Calculated properties

At the r2SCAN meta-GGA level, Hf3CN2 in #11 (+2% biaxial strain in the (001) plane) shows a longest distance from C to its first shell of neighbours of 2.295 Å and a strain normal to the (001) plane of -1.199 %.